Simulation summary

hydroxylated wurtzite ZnO(0001) surface with 5.6 OH per nm² in bridge sites, Cl atom (bonded to Zn of the surface) of the adsorbed product of the step O-SnCl3* + H2O → O-SnCl2(OH)* + HCl (earlier: SnCl4 binds at O-H and loses Cl as HCl), coverage 0.92 per nm²; PBEsol ΔSCF on r2SCAN+rVV10 geometries (remark: its lab check passed, but had no case like this; the slab has an unscreened polarization field; the slab's own field lowers the top's lines by roughly 0.2 eV against the substrate's; the product may have lower forms); Cl 2p3/2 BE (vs. E$_{vac}$ of the adsorbate-free surface, one-point calibration to experiment) 201.49 eV
an extra Ti atom in amorphous SiOₓ with x = 1.5, charge 0, mean over cells' lowest sites; HSE06 on r2SCAN geometries (remark: not checked against measurements; the glass is a bond-switching model; the glass settled further in some cells); formation energy with μ_Ti set to the energy of an isolated Ti atom -2.51 eV
indium phosphide (InP), Pd$_\text{In}$ defect, net spin 2 μB at charge +1 and 3 μB at charge 0; DD-r2SCAN + one-dimensional multiphonon theory with HSE06 coupling (remark: the same atoms are lower as another defect; the spin is unsure; from an extrapolated curve; such values missed their lab check badly, and real capture can be far faster); direct non-radiative multiphonon capture cross-section for holes at 300 K, defect initially in charge state 0 3.4e-14 cm²
amorphous InGaZnO_x (In/Ga/Zn molar ratio 10/1/1), In atom (neighbours O at 2.14, 2.25, 2.25, 2.41 and 2.57 Å; H at 1.75 Å; nearest metal Zn at 3.06 Å; 1.75 Å from the defect) at an O vacancy holding one H (charge -1; as H on metal; the missing O was bonded to 4 In; nearest metals In at 2.0 Å, In at 2.5 Å, In at 2.5 Å, Ga at 2.7 Å and In at 3.2 Å); r2SCAN (remark: not checked against measurements; a learned potential made the glass; it may ionize in a larger cell; metals trap two of the electrons, and in HSE06 such forms are almost never as stable as charge +1; includes a lasting rearrangement of the glass; without the cell's charged background, about 0.2 eV higher per unit of positive charge; with the core hole its sign may differ); ΔE$_{B}$(In 1s, initial state) with respect to the pristine-film In average 0.46 eV; initial-state In 1s core-level shift (CLS) from the same atom's binding energy in the pristine structure -0.30 eV